First-principles data

a-InGaZnO4 (6.9 OH/nm²), reaction OH* + AcOH → OAc* + H2O (surface group's replacement), cell area 1.16 nm² / rev-vdW-DF2//r2SCAN+rVV10 (remark: not checked against measurements; one patch of a glass that a learned potential made) / adsorption energy before reaction (negative if bound): -1.18 eV / reaction energy (from the separated reactants to the separated products): -0.52 eV / reaction energy (from the separated reactants to the separated products, at the best site found): -0.54 eV / reaction energy (from the separated reactants to the adsorbed products, before desorption): -1.17 eV / desorption energy of the gaseous product: 0.66 eV
fcc Cu Σ7 (111) twist boundary with Zn, occupying Cu lattice sites, 0.86 solutes per nm² / DFT-r2SCAN (remark: the solute changed the boundary's structure) / shortest Zn-Cu distance: 2.44 Å / Bader charge of the Zn solute: 0.23 e / expansion normal to the boundary, relative to the clean one: 0.01 Å